Calculated properties

1. LaNbSe4 (P2/c): r2SCAN+rVV10 formation enthalpy -1.40 eV atom⁻¹
2. SrSnSb2 (C2/m), no spin: DFT (r2SCAN) formation enthalpy -0.60 eV atom⁻¹
3. Ge1 La3 Pd3 (Imm2, No. 44): RPA on RPBE's orbitals, for r2SCAN's lowest face surface energy in the random phase approximation 0.92 J/m^2
4. In1 P5 Zn4 (Pnma, No. 62): r2SCAN+rVV10 average volume per atom 19.7 Å^3/atom
5. B1 N5 Zr3 (P3, No. 143): DFT (r2SCAN) ρ_calc 4.79 g/cc, ΔE vs. competing phases 197 meV per atom, E_coh per atom 6.76 eV atom⁻¹
6. Ba1 Cl6 Ni2 (Pbcn, No. 60): r2SCAN+U formation enthalpy -1.58 eV atom⁻¹
7. Al1 Cu1 Mg1 Te3 (P222_1, No. 17): r2SCAN+rVV10 average volume per atom 29.0 Å^3/atom
8. In2 Mg2 O5 (P1, No. 1), NM calculation: r2SCAN+U average volume per atom 11.4 Å^3/atom